DFT results

Ba3SiO5 in I4/mcm; HSE; sulfidation energy with H$_{2}$S -1.72 eV per H₂S